transition-state theory on rev-vdW-DF2//r²SCAN+rVV10 predicts that the reaction Ti(NMe2)4 → C8H23N4Ti* + H* (by C-H scission; Ti(NMe2)4 = tetrakis(dimethylamido)titanium) at a full inhibitor layer of butanethiol (bound by BuSH → C4H9S* + ½ H2; 5.7 per nm²), less one molecule per cell, on bare (0001) face of ruthenium (in-plane cell area 1.57 nm², pressure of the gas 10 Pa) (remark: not checked against measurements; an unconfirmed saddle; with estimated vibrations) has an Arrhenius activation energy of the reaction from the adsorbed state at 250 °C of 2.24 eV, a log10(k/s⁻¹) from the adsorbed state at 250 °C of -13.5 and a log10 of the reactive sticking coefficient at 250 °C of -28.0.